Computed values

Task: estimate the r²SCAN result for InGaTeO6 in No. 163.
Answer: highest polar longitudinal frequency 754 cm-1

Q: What does r²SCAN+U+rVV10 and HSE06 give for RbCrCl3 in No. 2?
A: The highest polar longitudinal frequency is 341 cm-1.

Q: What does r²SCAN give for magnesium silicon diphosphide in No. 33?
A: The highest polar longitudinal frequency is 532 cm-1.

Task: estimate the r²SCAN+U and HSE06 result for Y3Fe5O12 in Ia-3d.
Answer: highest polar longitudinal frequency 715 cm-1

Q: What does r²SCAN+U and HSE06 give for BaMoOF4 in Pbcm?
A: The highest polar longitudinal frequency is 701 cm-1.

Task: estimate the r²SCAN+U and HSE06 result for pyrochlore Er2Mn2O7.
Answer: highest polar longitudinal frequency 714 cm-1

Task: estimate the r²SCAN and r²SCAN+rVV10 result for ordered SnSe0.5S0.5 in No. 26.
Answer: highest polar longitudinal frequency 279 cm-1

Task: estimate the r²SCAN result for Ba2ZnSe2F2 in No. 115.
Answer: highest polar longitudinal frequency 355 cm-1